{"formula": "In-Ga-Zn oxide (amorphous, 4:1:1 metal atomic ratio)", "case": "O atom (bonded to 3 In and 1 Ga; 2.41 Å from the defect) at an O vacancy (charge 0; the missing O was bonded to 2 In and 1 Ga; nearest metals In at 1.6 Å, In at 1.8 Å, Ga at 2.8 Å, In at 3.2 Å and In at 3.9 Å)", "xc": "r²SCAN", "remark": "such values missed their lab check; a learned potential made the glass; includes a lasting rearrangement of the glass", "¹⁷O NMR quadrupolar coupling parameter C_Q [MHz]": 3.44, "quadrupolar asymmetry parameter η_Q": 0.21}
{"formula": "TiO₂ in the rutile structure with Sc on 2 of the Ti sites and 1 O site left vacant in 8 formula units", "case": "lowest-energy ordering sampled, (110) thin film, biaxial misfit strain of 0%, Imm2 structure, undistorted rutile axes labeled so that a ≤ b, clamped single domain at 0 K", "xc": "LDA", "remark": "the same calculation in r2SCAN+rVV10 missed its lab check; for one orientation of the dopants; undoped rutile TiO2 comes out much too soft", "large-signal out-of-plane permittivity over ±1 MV/cm": 20.9, "out-of-plane ΔP at 1 MV/cm (stiffer polarity) [μC/cm2]": 1.71, "capacitive energy density at 1 MV/cm (E ⊥ film plane, stiffer bias direction) [J/cm³]": 0.84}
{"formula": "Q³ α-cristobalite SiO₂(101) surface (4.9 SiOH nm⁻²)", "case": "band of the bend of OH bonded to Si (4 modes per cell) at the reacting site after the step O-H* + SiMe3Cl → O-SiMe2Cl* + CH4, in-plane cell area of 1.6 nm²", "xc": "PBEsol", "remark": "such values missed their lab check in r2SCAN+rVV10; the product may have lower forms", "intensity-weighted average harmonic wavenumber [cm⁻¹]": 895}
{"formula": "bare TiN(100)", "case": "reaction AlMe3 → C3H8Al* + H* (by C-H scission, with the H going to the surface's N; AlMe3 = trimethylaluminium), 1.16 nm² cell", "xc": "RPBE//r2SCAN+rVV10", "remark": "not checked against measurements; the product is barely a minimum", "energy change of reaction from isolated reactants to adsorbed products [eV]": 1.04}
{"formula": "InGaZnO₄ in the amorphous state", "case": "In atom (neighbours O at 2.12, 2.19, 2.20, 2.21 and 2.26 Å; H at 2.06 Å; nearest metal In at 3.22 Å; 2.06 Å from the defect) at interstitial H (charge -1; as H on metal; nearest metals In at 2.1 Å, In at 2.1 Å, Zn at 2.7 Å, Ga at 2.7 Å and In at 2.7 Å)", "xc": "r2SCAN ΔSCF", "remark": "not checked against measurements; a learned potential made the glass; usually not the lowest form at this charge; without the cell's charged background, about 0.2 eV higher per unit of positive charge", "In 3d binding energy relative to the average for indium in the defect-free film [eV]": 0.13}
{"formula": "CsCl-type BeNi", "xc": "RPBE", "remark": "not checked against measurements; the lattice has imaginary phonons at 295 K in one or more functionals", "Sharvin conductance per unit area through the (001) plane [×10¹⁵ S/m²]": 1.02, "Sharvin conductance per unit area through the (110) plane [×10¹⁵ S/m²]": 1.01, "Sharvin conductance per unit area through the (111) plane [×10¹⁵ S/m²]": 1.05, "orientation-averaged ballistic conductance per unit area [×10¹⁵ S/m²]": 1.02}
{"formula": "Mo(110) surface with a 1/2 ML (2×1) oxygen overlayer in threefold sites", "case": "N atom (bonded to 3 C; one of 2 alike) of intact adsorbed 1,3-dimethylimidazol-2-ylidene, coverage = 0.89/nm2", "xc": "RPBE ΔSCF on r2SCAN+rVV10 geometries", "remark": "not checked against measurements", "core-level N 1s binding-energy shift (relative to N bonded to 3 C in gaseous IMe, after adding the adsorbate-free surface's work function) [eV]": -0.18}
{"formula": "gaseous SiMe3(CF3)", "case": "name: trimethyl(trifluoromethyl)silane", "xc": "ωB97M-V//ωB97X-D3(BJ)", "cation energy change on optimisation from the neutral molecule's geometry [eV]": -1.34}
{"formula": "substitutional chlorine impurity (Cl_O) in an amorphous oxide of In and Ga in the atomic ratio 1:2", "case": "E_F at CBM, vs. ½Cl₂ and ½O₂, original O-site coordination: 1 Ga (1.82 Å) + 2 In (2.10, 2.21 Å)", "xc": "HSE06", "remark": "a learned potential made the glass; not checked against measurements; one site in one model; includes a lasting rearrangement of the glass", "E^f (q = -1) [eV]": 2.54}
{"formula": "near-interfacial V_O in an amorphous Al₂O₃/InGa₃Zn₂O₈ bilayer, both layers amorphous", "case": "6.7 Å into the amorphous InGa3Zn2O8 from interface 2, total charge 0, reaction: the O vacancy + H2 → 2 H on its cations", "xc": "RPBE + transition-state theory with a kT/h prefactor", "remark": "one path at one site in one model; not checked against measurements", "base-10 logarithm of the zero-point-corrected forward rate in s⁻¹ at 125 °C": -0.2, "base-10 logarithm of the zero-point-corrected forward rate in s⁻¹ at 400 °C": 5.4, "log10 of the ZPE-corrected reverse rate constant in s⁻¹ at 125 °C": 5.3, "log10 of the ZPE-corrected reverse rate constant in s⁻¹ at 400 °C": 8.6}
{"formula": "aqueous cleavage of the Si-O bond of Si(OH)-O at a corner of the prism Si6O9, on the edge between its two triangles, whose other corners bear H (a cluster model of SiO2) by water", "case": "associative mechanism, in pure water, 3 extra water molecules treated explicitly", "xc": "LC-ωPBE-D3(BJ)/SMD//B3LYP-D4", "remark": "this method missed its lab check; the change with temperature is unreliable", "log10 of the Eyring rate constant per bond (s⁻¹) in pure water at 80 °C": -2.7, "log10 of the Eyring rate constant per bond (s⁻¹) in pure water at 160 °C": -1.5}
{"formula": "aqueous Si-O scission with OH⁻ as the etching species (Si(OH)₃-OSiF₃ cluster for SiO₂)", "case": "plus 3 explicit H2O, etchant conc. 1 M, proceeding associatively", "xc": "ωB97M-V/C-PCM//B3LYP-D4", "remark": "this method missed its lab check", "ΔG of the reactant complex vs. separated reactants (25 °C) [kJ/mol]": -27.9, "Gibbs activation energy ΔG‡ of TS1 measured from the separate reactants (2 H transfers with formation of the Si-O bond, 25 °C) [kJ/mol]": 18.7, "free energy of the adduct intermediate relative to the isolated reactants at 25 °C [kJ/mol]": -28.2, "ΔG(isolated reactants → transition state 2) for cleavage of the Si–O bond at 25 °C [kJ/mol]": -16.1, "relative Gibbs energy of the post-reaction complex (25 °C, separated reactants as zero) [kJ/mol]": -49.9}
{"formula": "pristine Ru(0001)", "case": "Ru atom (bonded to 4 O, and to Ru of the surface) of intact adsorbed RuO4, coverage = 0.99/nm2", "xc": "r2SCAN+rVV10", "remark": "partly dissociated, with a bond stretched by over 18%; at best metastable, as a reacted form is lower", "length of the shortest ruthenium–oxygen bond [angstrom]": 1.67, "d_max(Ru–O) [angstrom]": 2.13, "length of the Ru–Ru bond to the surface [angstrom]": 2.41, "Δz above the uppermost heavy atom of the adsorbate-free surface [angstrom]": 2.1}
{"formula": "β-Si₃N₄(0001) with OH and NH coverages of 6.0 and 6.0 nm⁻²", "case": "etch step (*N)2(*NH)Si(OH) + HF(g) → (*N)2SiF(OH)···*NH2 (HF adding across the Si-N back bond (to *NH), with a neighbouring group of the surface as the proton's relay), simulation cell of 1.50 nm²", "xc": "transition-state theory on RPBE//r2SCAN+rVV10", "remark": "r2SCAN+rVV10 missed its lab check on barriers; the surface is metastable, as it has a lower form", "log10 of the elementary-step rate per free surface site in s⁻¹ from the gas at p = 1 Torr and T = 25 °C": -18.2, "log10 of the elementary-step rate per free surface site in s⁻¹ from the gas at p = 1 Torr and T = 250 °C": -9.4, "log10 of the elementary-step rate per free surface site in s⁻¹ from the gas at p = 1 Torr and T = 600 °C": -4.8, "log10 of the rate constant in s⁻¹ for reaction from the adsorbed state at 25 °C": -11.0, "log10 of the rate constant in s⁻¹ for reaction from the adsorbed state at 250 °C": -1.0}
{"formula": "otherwise H-covered Si(001)-2×1 with unrebonded SB steps", "case": "reaction SiH3Cl(g) → SiH2Cl* + H* (dissociative adsorption) at two neighbouring atoms of a step's edge (bare Si and bare Si), 4.73 nm² cell", "xc": "HSE06-D3(BJ)//r2SCAN+rVV10", "remark": "r2SCAN+rVV10 missed its lab check on barriers; a spin crossing wasn't calculated; its electronic state is in doubt", "activation energy from the adsorbed state [eV]": 0.16, "ΔE_TS with reactants at infinite separation as reference [eV]": -0.28, "E_a,rev [eV]": 2.30, "E_a,overall (largest energy increase from any state to a later one) [eV]": 0.16}
{"formula": "surface step CH₃C(N)NC(CH₂)CH₂O* + O* → CH₃C(N)NC(CH₂)CHO* + OH* on the (111) face of copper", "xc": "harmonic transition-state theory on rev-vdW-DF2", "remark": "this method missed its lab check on barriers", "log10 of the forward rate constant in site⁻¹ s⁻¹ at 200 °C and unit coverages": 2.9, "log10 of the forward rate constant in site⁻¹ s⁻¹ at 300 °C and unit coverages": 4.7, "log10 of the forward rate constant in site⁻¹ s⁻¹ at 400 °C and unit coverages": 6.0, "log10 of the backward rate constant in site⁻¹ s⁻¹ at 300 °C and unit coverages": 2.3}
{"formula": "aqueous conversion of [B(HO2)(OH)3]⁻ (tetrahedral, singlet, ligand bound by 1 O, protonated at O) to [B(O2)(OH)2]⁻ (tetrahedral, singlet, ligand bound by 2 O)", "case": "balanced by liquid water; ligand, in any protonation state: peroxide", "xc": "LC-ωPBE-D3(BJ)/SMD//B3LYP-D4 with no outer waters", "remark": "not checked against measurements", "standard Gibbs energy change at 25 °C [kJ/mol]": 15.2}
{"formula": "beta-Ga₂O₃ (C2/m) containing 1.6×10²¹ fluorine atoms per cubic centimeter in place of 2.78% of its oxygen atoms", "case": "ordered array of neutral impurities, 3 nearest-neighbor Ga of which 1 tetrahedral, pure host's r2SCAN lattice, local symmetry C_s, spin-orbit coupling neglected", "xc": "LAK on r2SCAN geometries", "remark": "the same calculation in HSE06 missed its lab check; another form is close in energy, and other methods may prefer it", "calculated band-gap change ΔE_g for jellium electron doping of the pure host to the same carrier concentration [eV]": -0.009, "blue shift of the absorption edge of the undoped host at the same electron concentration in jellium [eV]": 1.345, "optical mass of the pristine host at the same free-electron density with compensating jellium [m_0]": 0.482, "intraband plasma frequency of the pure host at equal electron doping with a homogeneous neutralizing background [eV]": 2.13}
{"formula": "attack of H₃PO₄(aq) that breaks the Si–N bond of Si(NH₂)₃-NH₂ (a cluster representing silicon nitride)", "case": "plus 3 explicit H2O, etchant conc. 1 M, proceeding associatively", "xc": "r2SCAN-D4/SMD//B3LYP-D4", "remark": "this method missed its lab check; the change with temperature is unreliable; ωB97M-V's Si-N barriers are far below those from measured etch rates", "lg(k/s⁻¹) per bond from Eyring theory at 80 °C and c(etchant) = 1 mol/L": 6.6, "lg(k/s⁻¹) per bond from Eyring theory at 160 °C and c(etchant) = 1 mol/L": 7.7}
{"formula": "rock-salt MgO", "case": "gadolinium substituting for magnesium", "xc": "r2SCAN with HSE06 band edges + a polaron self-interaction correction", "remark": "this method missed its lab check on levels", "zero-phonon line energy E_ZPL for capture of a hole by the defect with charge 0 [eV]": 6.00, "Franck-Condon shift d_FC for capture of a hole by a center of charge 0 [eV]": 1.18, "average vibrational quantum for hole capture by a center of charge 0 [meV]": 82, "Huang–Rhys factor S (lower bound, hole capture, q = 0)": 14.5, "classical barrier height E_b for nonradiative h⁺ capture at q = 0 [eV]": 4.90, "PL FWHM (300 K, hole capture, initial charge 0) [eV]": 0.76}
{"formula": "iodine adatom at the silicon-terminated (112) face of tetragonal MoSi₂", "xc": "RPBE//rev-vdW-DF2", "remark": "the same calculation in rev-vdW-DF2 missed its lab check", "E_ads (negative if bound) [eV]": -2.32, "formation energy referenced to gas-phase HI and H₂ [eV]": -1.29}
{"formula": "Ti adsorbed on free-standing single-layer GaSe", "xc": "r2SCAN+rVV10 + spin-orbit coupling", "remark": "such values missed their lab check", "(2+/1+) charge transition level above the VBM [eV]": 0.07, "(2+/1+) charge transition level below the CBM [eV]": 2.50, "vacuum-referenced (+2/+1) charge transition level [eV]": -5.99}
{"formula": "indium zinc oxide (amorphous, 1 In per 3 Zn)", "case": "Zn atom (bonded to 5 O at 1.97 to 2.44 Å), defect-free, melt-quenched sample 2", "xc": "HSE06 on r2SCAN geometries", "remark": "such values missed their lab check; a learned potential made the glass", "⁶⁷Zn quadrupolar coupling constant C_Q [MHz]": 10.3}
{"formula": "HfZrO4", "sg": "Pc", "case": "Ga on Hf's site, net spin 2 μB at charge +1 and 1 μB at charge 0, in a metastable form at charge +1", "xc": "HISS", "remark": "the same atoms are lower as another defect", "ΔQ (+1/0) [amu^½ Å]": 3.42, "maximum displacement of any atom between the q = +1 and q = 0 geometries [angstrom]": 0.17}